| Formula | Symmetry | Case | Functional | Remark | Result |
|---|---|---|---|---|---|
| Li2Ta3N5 | C2/m, #12 | - | DFT (r2SCAN) | - | minimum nearest-neighbour distance 2.060 Å |
| YCuTe2 | P2/m, #10 | Sb_Te (next to 2 Cu), sublattice concentration 1/16 | SOGGA | - | substitution energy E_sub 1.11 eV |
| ScIr2Ga4 | R-3m, #166 | (0001) surface plane, 6.9 Å slab | DFT-PBEsol | doubtful | WF 4.28 eV |
| Ag2Al2Se3Te | C2, #5 | - | SCAN | doubtful: it includes the strain energy of another functional's geometry | formation enthalpy -0.62 eV per atom |
| SO3 | P21/c | Pd substituting for S, 1 in 8 | DD-r²SCANH | - | computed HOMO-LUMO energy gap ΔEHL 4.453 eV |
| Zr3Ta2C5 | C2/m, #12 | (100) surface plane, 9.3 Å slab | TM | doubtful: it includes the strain energy of another functional's geometry | surface energy γ 4.44 J/m² |
| BaYB12 | Fm-3m, #225 | V_B^×, vs. pure elements, 56 atoms/cell | hybrid DFT (HSE06) | doubtful: it includes the strain energy of another functional's geometry | formation energy E_f 4.17 eV |
| Zr2FeIn | P4/mmm | (110) surface, 8.9 Å film | DFT (r2SCAN) | doubtful | WF 4.09 eV |
| In3Se4 | R-3m, #166 | sheet, 2-layer slab | HISS | doubtful | WF 5.17 eV |
| SbSe | P-3m1 | - | r²SCAN+D3(BJ) | - | a-axis lattice constant 4.078 Å; lattice parameter c 23.14 Å |
| OsOF3 | Cmcm, #63 | - | rev-vdW-DF2 | - | computed band gap Eg 0.00 eV |
| Ba3SrIn4P4 | I4mm, #107 | - | optB88-vdW | - | density of states N(E) averaged over approximately EF ± 0.4 eV 0.323 states/eV per atom |
| VPd3 | Pm-3m, #221 | (111) surface plane, 11.1 Å slab | DFT (LDA) | - | density of states N(E) averaged over approximately EF ± 0.2 eV 1.181 states/eV per atom; spin polarization ratio near the Fermi energy 60.82 %; maximum local spin moment 1.705 μ_B |
| PbCd3S4 | Cm, #8 | (010) surface plane, 4.2 Å slab | hybrid DFT (HSE06) | - | computed band gap Eg 3.31 eV |
| Ag2Rh2Pt5 | Imm2, #44 | - | DFT (r2SCAN) | - | transverse sound velocity vt of the polycrystalline aggregate 2.054 km/s; Debye temperature ΘD from the average sound velocity 277.0 K |
| ordered In0.25Al0.75Sb | R3m, #160 | (11-20) surface plane, 4.4 Å slab | DFT-PBEsol | - | E_vac − E_VBM 5.08 eV |
| Pb2Sb2O4ICl | Amm2, #38 | - | DFT (LDA) | - | harmonic average of the effective mass of holes over crystal directions 1.010 mₑ; alloy formation enthalpy from the Cmcm parent compounds PbSbO2I and PbSbO2Cl 18.29 meV per atom |
| Zr3AuC | Cmcm, #63 | H_i^×, cell size N_atoms = 30 | r²SCAN+SOC | - | density of states N(E) averaged over approximately EF ± 0.4 eV 0.568 states/eV per atom |
| A15 V3Pd | - | Cd_V, sublattice concentration 1/24 | DFT (r2SCAN) | - | a-axis lattice constant 4.801 Å; average of the 14 shortest interatomic distances from the doping site 2.837 Å; volume change per atom 1.250 % |
| TaW2Mo | Fm-3m | (110) surface, 6.7 Å film | HSE03+SOC | doubtful: it includes the strain energy of another functional's geometry | surface energy γ 3.49 J/m² |
| CdSn3Zn2O6 | Pm, #6 | V_Zn^× (4-fold site), cell size N_atoms = 24 | HSE06+D3 | - | computed largest energy gap near the Fermi level 1.240 eV; computed HOMO-LUMO energy gap ΔEHL 1.240 eV |
| YAlSi2 | P-3m1 | (10-11) surface, 6.7 Å film | r²SCAN+SOC | - | WF 4.32 eV |
| NbCr3C4 | Pm-3m | - | BEEF-vdW | doubtful | average volume per atom 9.6 A^3/atom |
| stannite Cu2CdGeSe4 | I-42m, #121 | Rh_Cd, sublattice concentration 1/5 | DFT (r2SCAN) | doubtful: the moment doesn't fit the electron count, so bands are partly filled on this k-mesh | computed HOMO-LUMO energy gap ΔEHL 0.000 eV |
| CuSn2 | Fm-3m | Ga substituting for Sn, 1 in 16 | DFT (r2SCAN) | doubtful | density of states N(E) averaged over approximately EF ± 0.4 eV 0.438 states/eV per atom |
| Ti4SnPN2 | P-6m2 | Zr substituting for Ti (site 2 of 2), 1 in 16 | PET-OMAD-S (machine-learned potential) | - | substitution energy E_sub 0.12 eV |
| SrMgAg2Ga2 | P-3m1, #164 | (10-10) surface plane, 11.6 Å slab | DFT (r2SCAN) | - | computed band gap Eg 0.00 eV |
| Ca2Pt7GaP3 | I-4m2, #119 | Ga_Pt^× (site 1 of 4), vs. pure elements, 26 atoms/cell | DFT-PBEsol | - | formation energy E_f 0.88 eV |
| KOsOBr4 | - | Na substituting for K in a sheet, 1 in 4 | DFT (r2SCAN) | doubtful | density of states N(E) averaged over approximately EF ± 0.4 eV 0.543 states/eV per atom |
| MgTaIr2 | P4/mmm, #123 | - | optB86b-vdW | - | computed band gap Eg 0.00 eV |
| CoNi2 | - | (001) film, ≈10 Å thick, Ni → Ru substitution at the outermost Ni sites | DFT (r2SCAN) | - | WF 4.92 eV |
| Y2Pt2In3 | C2/m, #12 | (001) surface plane, 6.8 Å slab | hybrid DFT (HSE06) | - | density of states N(E) averaged over approximately EF ± 0.2 eV 0.492 states/eV per atom |